{"formula": "ZnSiN2", "sg": "P3m1", "case": "(11-20) surface, 13.8 Å film", "xc": "r2SCAN+D3(BJ)", "conduction band minimum below the vacuum level [eV]": 3.7}
{"formula": "Hf₂ZrS₂Se₄", "sg": "Cm", "case": "freestanding sheet, 1 layer", "xc": "HSE06@PBE", "conduction band minimum below the vacuum level [eV]": 4.7}
{"formula": "cristobalite-like germanium diselenide", "sg": "I-42d", "case": "(110) surface plane, 8.2 Å film", "xc": "r2SCAN meta-GGA", "conduction band minimum below the vacuum level [eV]": 4.6}
{"formula": "Al₃N₂As", "sg": "Imm2", "case": "(100) surface plane, 8.2 Å film", "xc": "DFT (PBEsol)", "conduction band minimum below the vacuum level [eV]": 3.8}
{"formula": "SnGeH", "case": "freestanding sheet, with Cl for the outermost H", "xc": "DFT (PBEsol)", "remark": "doubtful: the k-points may have missed a band edge, or a crossing of bands", "conduction band minimum below the vacuum level [eV]": 6.2}
{"formula": "Ge₂Si₃", "sg": "C2/m", "case": "(100) surface plane, 11.4 Å film, hydrogen-capped", "xc": "DFT (PBE)", "conduction band minimum below the vacuum level [eV]": 3.6}
{"formula": "KSbO₂", "sg": "C2/c", "case": "(001) surface plane, 11.5 Å film", "xc": "PBE+D3(BJ)", "conduction band minimum below the vacuum level [eV]": 2.6}
{"formula": "HfTiSe₄", "sg": "C2/m", "case": "freestanding sheet, 1 layer", "xc": "r2SCAN+D3(BJ)", "conduction band minimum below the vacuum level [eV]": 5.4}